First-principles data

[rev-vdW-DF2] adsorbed cyclo-C(CH2CH3)(O)CCCHCH on the (10-15) surface of ruthenium: net Bader charge on the adsorbate = -1.25 e, work function change on adsorption (one adsorbate per 1.35 nm²) = -0.36 eV, highest harmonic wavenumber of the adsorbate = 3030 cm-1
[DFT (r2SCAN)] amorphous In-Ga-Zn oxide (In:Ga:Zn = 5:1:3), Zn atom (bonded to 4 O; to 5 O without the defect; 2.51 Å from the defect) at an O vacancy (charge 0; the missing O was bonded to 2 In, 1 Ga and 1 Zn; nearest metals Ga at 1.8 Å, In at 2.1 Å, In at 2.1 Å, Zn at 2.5 Å and Ga at 3.5 Å) (remark: not checked against measurements; a learned potential made the glass; with the core hole its sign may differ): initial-state Zn 1s binding-energy shift (relative to its element's mean in the defect-free film) = 0.31 eV, initial-state Zn 1s binding-energy shift (relative to the same atom without the defect) = 0.28 eV
[HSE06 on r²SCAN geometries] low-density amorphous InGaZnO4 (5.53 g/cm³), Ga atom (neighbours O at 1.80, 1.81 and 1.85 Å; nearest metal In at 3.01 Å; 1.34 Å from the defect) at an O vacancy (charge +1; the missing O was bonded to 2 In and 1 Ga; nearest metals Ga at 1.3 Å, In at 1.9 Å, In at 2.7 Å, Ga at 3.3 Å and Zn at 3.6 Å) (remark: a learned potential made the glass; this form is never the stable one in HSE06): net s spin on the atom (in its PAW sphere) = 0.046 electrons, net p spin on the atom (in its PAW sphere) = 0.077 electrons, net d spin on the atom (in its PAW sphere) = 0.015 electrons
[PBE0-D3(BJ)//ωB97X-D3(BJ)] gas-phase ion-pair formation e⁻ + GeF4(PMe3) → GeF3(PMe3)⁺ (as loosely held pieces) + F⁻ + e⁻ (remark: not checked against measurements): thermochemical threshold energy at 0 K = 7.16 eV